First-principles data

r²SCAN gives AsSe2 (space group C2) a G of 6 GPa and an elastic modulus of 16 GPa.

r2SCAN+rVV10 predicts that NZP (sodium dizirconium tris(phosphate)) has a G of 49 GPa and an elastic modulus of 126 GPa.

r²SCAN gives monoclinic CuInTeS (space group Cc, No. 9) a G of 25 GPa and an elastic modulus of 65 GPa.

r2SCAN+U gives Ni2SiO4 (space group Pnma) a G of 81 GPa and an elastic modulus of 208 GPa. Measurements on it find a shear modulus of 80 GPa (olivine, single crystal, 298 K, isotropic average).

r2SCAN+U predicts that monoclinic In$_3$VO$_7$ (space group P2$_1$/c, No. 14) has a G of 50 GPa and an elastic modulus of 131 GPa.

r²SCAN gives orthorhombic Ca$_4$Ti$_3$O$_{10}$ (space group Pbca, No. 61) a G of 88 GPa and an elastic modulus of 223 GPa.

r²SCAN predicts that Ga2Ti5N3 (space group R-3m) has a G of 122 GPa and an elastic modulus of 301 GPa.

r²SCAN gives orthorhombic TaBe (space group Cmcm, No. 63) a G of 101 GPa and an elastic modulus of 259 GPa.

r2SCAN+U gives triclinic Lu$_{24}$Cu$_7$WO$_{48}$ (space group P1, No. 1) a G of 73 GPa and an elastic modulus of 191 GPa.

r²SCAN gives cubic La$_4$Zn$_2$O (space group Fd$\bar{3}$m, No. 227) a G of 23 GPa and an elastic modulus of 60 GPa.

r2SCAN+U+rVV10 predicts that triclinic BiMg$_3$Cr$_8$F$_{48}$ (space group P1, No. 1) has a G of 14 GPa and an elastic modulus of 36 GPa.

r2SCAN+rVV10 gives orthorhombic Y$_2$ZnS$_4$ (space group Pnma, No. 62) a G of 29 GPa and an elastic modulus of 77 GPa.

r2SCAN+rVV10 predicts that orthorhombic Sr$_4$Pd$_3$Zn (space group Pmm2, No. 25) has a G of 18 GPa and an elastic modulus of 46 GPa.

r2SCAN+rVV10 predicts that Bi2OSe2 (space group P4/nmm) has a G of 25 GPa and an elastic modulus of 66 GPa.

r²SCAN predicts that UFeIr2 (space group P4/mmm) has a G of 82 GPa and an elastic modulus of 218 GPa.

r²SCAN gives monoclinic Ga$_{16}$Sn$_7$TcO$_{32}$ (space group Cm, No. 8) a G of 27 GPa and an elastic modulus of 71 GPa.

r²SCAN predicts that monoclinic YGeO (space group P2$_1$/m, No. 11) has a G of 34 GPa and an elastic modulus of 88 GPa.

r²SCAN predicts that TaW4 (space group R-3m) has a G of 137 GPa and an elastic modulus of 356 GPa. Measurements on Ta0.2W0.8 (alloy, Im-3m) find a Young's modulus of 321 GPa (polycrystal, powder metallurgy, read from smoothed curve).

r²SCAN predicts that D019 ZrNi$_3$ (space group P6$_3$/mmc, No. 194) has a G of 78 GPa and an elastic modulus of 205 GPa.

r²SCAN gives hexagonal InTi$_5$N$_4$ (space group P6$_3$/mmc, No. 194) a G of 141 GPa and an elastic modulus of 347 GPa.

r²SCAN predicts that tetragonal TiTa$_2$Nb$_2$ (space group I4/mmm, No. 139) has a G of 35 GPa and an elastic modulus of 99 GPa.

r²SCAN predicts that τ7-Fe$_2$Al$_3$Si$_3$ has a G of 100 GPa and an elastic modulus of 247 GPa.

r2SCAN+rVV10 predicts that SnGe (space group F-43m) has a G of 36 GPa and an elastic modulus of 90 GPa.

r2SCAN+rVV10 predicts that triclinic AgCu$_3$Ga$_4$Se$_8$ (space group P1, No. 1) has a G of 28 GPa and an elastic modulus of 73 GPa.

r²SCAN predicts that spinel Lu$_2$MgSe$_4$ has a G of 23 GPa and an elastic modulus of 61 GPa.

r2SCAN+rVV10 predicts that CdZn4Te4Se (space group Imm2) has a G of 23 GPa and an elastic modulus of 60 GPa.

r2SCAN+rVV10 predicts that triclinic Cu$_5$Au$_4$Al (space group P$\bar{1}$, No. 2) has a G of 38 GPa and an elastic modulus of 105 GPa.

r2SCAN+rVV10 gives monoclinic BaMg(SeO$_3$)$_2$ (space group P2$_1$/c, No. 14) a G of 20 GPa and an elastic modulus of 51 GPa.

r2SCAN+rVV10 predicts that monoclinic CsSc$_2$Br$_6$ (space group C2/m, No. 12) has a G of 7 GPa and an elastic modulus of 18 GPa.

PBEsol predicts that orthorhombic ZrPdSi (space group Pnma, No. 62) has a G of 100 GPa and an elastic modulus of 253 GPa.

r2SCAN+rVV10 gives tetragonal Ga$_4$GeSb$_2$Te (space group I$\bar{4}$2m, No. 121) a G of 34 GPa and an elastic modulus of 85 GPa.

r2SCAN+rVV10 gives triclinic In$_7$IrSe$_{20}$ (space group P1, No. 1) a G of 11 GPa and an elastic modulus of 27 GPa.